DFT results

[SrF(OH)(H2O)6] in water (distorted dodecahedral, singlet) was studied in ωB97M-V/SMD//B3LYP-D4 with no outer waters, where its intrinsic atomic orbital charge on Sr equals 1.80 e, its intrinsic atomic orbital charge on the F ligand equals -0.82 e, its mean intrinsic atomic orbital charge per water ligand equals -0.03 e, its intrinsic atomic orbital charge on the hydroxide ligand equals -0.82 e and its intrinsic atomic orbital charge on the most positive H equals 0.424 e.